Computed values

Tl₂Sn(PO₄)₂ in #147
functional: DFT-HSE06
calculated smallest valence-to-conduction band separation at the same k-point: 5.05 eV
calculated Eg (with SOC): 4.80 eV
calculated spin-orbit-corrected direct band-gap energy: 4.90 eV